Computed values

Q: What does HSE06 on r2SCAN geometries give for a Zn atom (bonded to 4 O; 3.56 Å from the defect) at an O vacancy holding one H (charge -1; as H on metal; the missing O was bonded to 2 In, 1 Ga and 1 Zn; nearest metals Zn at 1.9 Å, Ga at 2.0 Å, In at 2.6 Å, In at 2.8 Å and Ga at 3.2 Å) in reduced-density amorphous InGaZnO4 (ρ = 5.53 g cm⁻³) (remark: such values missed their lab check; a learned potential made the glass; metals trap two of the electrons, and in HSE06 such forms are almost never as stable as charge +1)?
A: The quadrupole coupling C_Q of ⁶⁷Zn is 21.7 MHz.